Simulation summary

* Rh3SbTe (Cmcm): a learned potential height above the crystal of the lowest other structure that a search finds, as a learned potential, and not DFT, relaxes both 21 meV per atom
* Mo2O3 (R-3c): a learned potential height above the crystal of the lowest other structure that a search finds, as a learned potential, and not DFT, relaxes both 10 meV per atom